RbNa2Au3Sb2 in R-3m, no. 166 / DFT-PBEsol / energy of formation -0.38 eV per atom
Ba3SiS5 in P-43m, no. 215 / SevenNet-0+D3(BJ) (machine-learned potential) / energy of formation -1.77 eV per atom
Sc4InC2S in P-6m2, no. 187 / DFT-PBEsol / energy of formation -1.00 eV per atom
Gd2S3-type scandium oxide in Pnma, no. 62 / DFT-r2SCAN / energy of formation -3.72 eV per atom [lab value: Sc2O3 (C-type (bcc), Ia-3): formation enthalpy -1909 kJ/mol (298.15 K)]
Sr2Bi2O2Te3 in C2/m, no. 12 / vdW-DF2 (remark: doubtful: it includes the strain energy of another functional's geometry) / energy of formation -1.47 eV per atom
MgCd3Te2Se2 in Cmm2, no. 35 / MACE-MPA-0+D3(BJ) (machine-learned potential) / energy of formation -0.59 eV per atom
Rb2PdBr4Cl2 in I4/mmm / DFT-PBEsol / energy of formation -1.18 eV per atom
Hf2Fe2IrRhAlIn in I212121 / TPSS (remark: doubtful: it includes the strain energy of another functional's geometry) / energy of formation -0.59 eV per atom
MnRu2RhGa2 in C2/m, no. 12 / DFT-r2SCAN (remark: not the ground state) / energy of formation -0.45 eV per atom
ZrTe3 (zirconium tritelluride) in P21/m, no. 11 / DFT (LDA) / energy of formation -0.73 eV per atom
P2WO8 in P-3m1, no. 164 / r²SCAN+rVV10 / energy of formation -2.25 eV per atom
Nb2WSiGe in Pmc21 / DFT-PBEsol / energy of formation -0.42 eV per atom
YHBrI in R3m, sheet, 1 layer / PET-OMat-S+D3(BJ) (machine-learned potential) / energy of formation -1.59 eV per atom
Zn3Hg4STe6 in Cm, no. 8 / DFT-HSE06 / energy of formation -0.41 eV per atom
CsCo2P2 in I4/mmm / DFT-r2SCAN / energy of formation -0.59 eV per atom
Y2FeAl4Ga2 in I4/mmm, no. 139 / DFT-HSE06 (remark: doubtful) / energy of formation -0.48 eV per atom
Ta2IrRu5Si4 in I4/mmm, no. 139 / DFT-PBEsol / energy of formation -0.60 eV per atom
Ag2ZnIn2S5 in Cm / optPBE-vdW (remark: doubtful: it includes the strain energy of another functional's geometry) / energy of formation -0.58 eV per atom
RbSmSe2 in R-3m, no. 166 / SevenNet-0 (machine-learned potential) / energy of formation -1.75 eV per atom
ScCr5 in C2/m, no. 12 / DFT-HSE06 / energy of formation 1.17 eV per atom
Ti2V2Si2C in Cm, no. 8 / DFT-r2SCAN / energy of formation -0.50 eV per atom
In2Ga2Al2P3Sb2As in P1, no. 1 / PET-OMat-S (machine-learned potential) / energy of formation -0.22 eV per atom
W2ReS3Se3 in Cm, no. 8 / r²SCAN+D3(BJ) / energy of formation -0.62 eV per atom
Ag6GeSO8 in I41/amd, no. 141 / DFT-HSE06 (remark: doubtful: it includes the strain energy of another functional's geometry) / energy of formation -0.81 eV per atom
Cr4Al in I4/m / PET-OMat-S (machine-learned potential) / energy of formation -0.06 eV per atom
GaAlS2Se in Cmc21, no. 36 / DFT (LDA) (remark: doubtful: it includes the strain energy of another functional's geometry) / energy of formation -0.81 eV per atom
NiGeO3 in R-3, no. 148 / DFT-PBEsol / energy of formation -1.29 eV per atom
ordered Ta0.25Nb0.75Fe3 in Im-3m, no. 229 / DFT-PBEsol / energy of formation -0.04 eV per atom
CaMgAu2 in R-3m, no. 166 / DFT-HSE06 (remark: doubtful: it includes the strain energy of another functional's geometry) / energy of formation -0.64 eV per atom
PtNi3Ge2 in P4mm / DFT-r2SCAN / energy of formation -0.30 eV per atom
Sc5Ag4Zn in P4/mmm, no. 123 / SOGGA (remark: doubtful: it includes the strain energy of another functional's geometry) / energy of formation -0.29 eV per atom
Hf2Ti3MoSi4 in Pm, no. 6 / DFT-r2SCAN / energy of formation -0.77 eV per atom